Computed values

[HSE06] MgH2OCl2 [Pnma, orthorhombic]: theoretical direct band gap = 6.930 eV
[HISS] RbK3Na2As2 (11-20) surface [P3m1, trigonal], 10.6 Å film: theoretical direct band gap = 0.793 eV
[r2SCAN+rVV10] YAgSe2 (100) surface [P-42_1m, tetragonal], 6.6 Å film: theoretical direct band gap = 2.672 eV
[GW (G0W0@r2SCAN)] AgHS [Aem2, orthorhombic]: theoretical direct band gap = 3.560 eV
[GGA-PBEsol] Rb3RhH6 (110) surface [Fm-3m, cubic], 6.1 Å film: theoretical direct band gap = 1.956 eV
[HISS+SOC] Cs2TeCl4I2 [I4/mmm, tetragonal]: theoretical direct band gap = 2.767 eV
[HSEsol] In2AlNAs2 (11-20) surface [P3m1, trigonal], 3.9 Å film: theoretical direct band gap = 2.466 eV
[r2SCAN+D3(BJ)] Ti2Pt3S5Se5 [Cm, monoclinic], isolated sheet, 2 layers: theoretical direct band gap = 0.387 eV